Computed values

- hexagonal La2O3 [P-3m1], Mn on La's site, charge +1, spin 3/2, about Cs symmetry, nucleus: La with 7 O at 2.36 to 2.70 Å, 3.95 Å from the atom with the most spin, mean of 2 alike: HSE06 (remark: hardly checked against measurements for such a metal; this charge is never the stable one; the isotropic part lacks core polarization) principal ¹³⁹La hyperfine coupling of smallest magnitude 0.04 MHz, middle eigenvalue of the ¹³⁹La hyperfine interaction tensor (ordered by absolute value) -0.21 MHz, largest-magnitude principal value of the ¹³⁹La hyperfine tensor -1.44 MHz